First-principles data

transition-state theory on rev-vdW-DF2//r2SCAN+rVV10 gives the reaction O-H* + MoCl5 → O-MoCl4* + HCl at a full inhibitor layer of pivalic acid (bound by tBuCOOH + OH* → C5H9O2* + H2O; 3.6 per nm²) on a-Al2O3 slab with 7.2 surface OH per nm² (1.11 nm² periodic slab, gas held at 10 Pa) (remark: not checked against measurements; from a constrained structure, not a true saddle; one patch of a glass that a learned potential made; the slab has a lower form; with estimated vibrations) a log10 of the rate constant from the adsorbed state in s⁻¹ at 400 °C of -23.7.
transition-state theory on ωB97M-V//r2SCAN+rVV10 gives the reaction O-[C3H9Si]* + SiH(NMe2)3 → O-SiH(NMe2)2* + [C3H9Si]NMe2 (SiH(NMe2)3 = tris(dimethylamino)silane) at a full inhibitor layer of (dimethylamino)trimethylsilane (bound by SiMe3(NMe2) + H* → SiC3H9* + C2H7N; 2.8 per nm²), less one molecule per cell, on a-SiO2 slab with 4.1 surface OH per nm² (1.45 nm² periodic slab, gas held at 10 Pa) (remark: not checked against measurements; one patch of a glass that a learned potential made; the slab has a lower form; with estimated vibrations) a log10 of the rate constant from the adsorbed state in s⁻¹ at 250 °C of -10.4.
transition-state theory on ωB97M-V//r2SCAN+rVV10 gives the reaction [C2H2N3]* + Hf(NMe2)4 → NMe2* + [C2H2N3]Hf(NMe2)3* (Hf(NMe2)4 = tetrakis(dimethylamido)hafnium) at a full inhibitor layer of 1,2,4-triazole (bound by triazole + OH* → C2H2N3* + H2O; 4.2 per nm²), less one molecule per cell, on a-HfO2 slab with 6.7 surface OH per nm² (1.19 nm² periodic slab, gas held at 10 Pa) (remark: not checked against measurements; from a constrained structure, not a true saddle; one patch of a glass that a learned potential made; with estimated vibrations) a log10 of the rate constant from the adsorbed state in s⁻¹ at 250 °C of 1.3.
transition-state theory on HSE06-D3(BJ)//r2SCAN+rVV10 gives the reaction N-[C2H6ClSi]* + HfCl4 → N-HfCl3* + [C2H6ClSi]Cl at a full inhibitor layer of dichlorodimethylsilane (bound by SiMe2Cl2 + H* → SiC2H6Cl* + HCl; 2.6 per nm²), less one molecule per cell, on a-Si3N4 with 4.3 NH2/nm² and 4.3 NH/nm² (1.16 nm² periodic slab, gas held at 10 Pa) (remark: not checked against measurements; an unconfirmed saddle; its edge-sharing tetrahedra may be unusually reactive; one patch of a glass that a learned potential made; the slab has a lower form; with estimated vibrations) a log10 of the rate constant from the adsorbed state in s⁻¹ at 250 °C of -21.1.
transition-state theory on rev-vdW-DF2//r2SCAN+rVV10 gives the reaction [C4H9S]* + Ru(EtCp)(NC4H4) → EtCp* + [C4H9S]Ru(NC4H4) (Ru(EtCp)(NC4H4) = (ethylcyclopentadienyl)(pyrrolyl)ruthenium) at a full inhibitor layer of butanethiol (bound by BuSH → C4H9S* + ½ H2; 5.7 per nm²), less one molecule per cell, on clean (0001) surface of ruthenium (1.57 nm² periodic slab, gas held at 10 Pa) (remark: not checked against measurements; an inhibitor lifts off the surface, over an unknown barrier; from a constrained structure, not a true saddle; includes a rearrangement of the surface; the top may be a constrained point on the way into the layer; with estimated vibrations) a log10 of the rate constant from the adsorbed state in s⁻¹ at 250 °C of -16.6.
transition-state theory on optB88-vdW//r2SCAN+rVV10 predicts that the reaction Et2S → C2H5S* + C2H5* (Et2S = diethyl sulfide) on bare W(110) (1.13 nm² cell, gas at 10 Pa) (remark: r2SCAN+rVV10 missed its lab check on sticking probabilities; with estimated vibrations) has a log10 of the rate constant from the adsorbed state in s⁻¹ at 250 °C of 5.2.